Computed values

the gas-phase dissociation OMCTS → C8H23O4Si4 (SMILES [CH2][Si]1(C)O[Si](C)(C)O[Si](C)(C)O[Si](C)(C)O1) + H (parent molecule: octamethylcyclotetrasiloxane) was studied in ωB97M-V//ωB97X-D3(BJ) (remark: not checked against measurements), where its bond dissociation energy at 0 K equals 4.34 eV.